{"formula": "thermal Ir ALD on Ir(111) (Ir(hfac)(CO)₂/purge/Si₂H₆/purge)", "case": "doses: 10 Pa for 2 s then 100 Pa for 10 s, with 5 s purges, hfac: hexafluoroacetylacetonate", "xc": "a mean-field microkinetic model on optB88-vdW//rev-vdW-DF2 (worse than guessing on published processes)", "remark": "this model missed its lab check; the model has no sink for the precursor's carbon, so any that stays limits growth; no growth of Ir, with solid Ir3Si4 favoured; that may be false, as this functional puts deposition too far uphill", "net growth per cycle (GPC) of Ir at 400 °C [atoms/nm²]": 0.00}